Formula; Case; Theory; Remark; X-ray absorption onset E_onset at the O K edge (0.25 Mb criterion) [eV]; Centroid energy of the O K-edge absorption spectrum between 528 and 548 eV [eV]; E_peak (O K-edge XAS, peak 1 of 3) [eV]; O K-edge NEXAFS peak energy (2nd peak out of 3) [eV]; O K-edge XANES peak position (peak 3 of 3) [eV]
a-InGaZnO4 cooled at a rate of 270 × 10¹² K/s; "O atom (of a hydroxyl; neighbours Zn at 2.08 Å (which has 4 O), In at 2.22 Å (6 O), In at 2.25 Å (6 O); H at 0.971 Å; 0.97 Å from the defect) at interstitial H (charge +1; as a hydroxyl; nearest metals In at 2.7 Å, Zn at 2.8 Å, In at 2.8 Å, In at 3.1 Å and In at 3.1 Å), spectral broadening 1 eV, measured ZnO peak used as the energy calibration standard"; r2SCAN with a full core hole; "such values missed their lab check; a learned potential made the glass; includes a lasting rearrangement of the glass"; 533.69; 539.22; 535.8; 538.6; 546.2